First-principles data

Q: What does SevenNet-0 (machine-learned potential) give for orthorhombic MgAgO<sub>2</sub> (Cmmm)?
A: The K<sub>0</sub> is 101 GPa.

Task: estimate the DFT-r2SCAN result for a V<sub>Cs</sub><sup>×</sup> center in trigonal Cs<sub>2</sub>MgCrH<sub>6</sub> (P-3m1) (30 atoms per supercell, pure elements as reference).
Answer: formation enthalpy 1.0 eV

Task: estimate the DFT (LDA) result for hexagonal IrB<sub>3</sub> (P-6m2).
Answer: electronic DOS in a window of about ±0.2 eV centered on the Fermi energy 0.397 states/eV per atom and Fermi velocity averaged over the Fermi surface 5.811 10⁵ m/s

Q: What does DFT-HSE06 give for Sb substituting for Si in Ba2CuSi2O7 (P-421m) (1 in 8)?
A: The ΔE<sub>sub</sub> is 6.9 eV.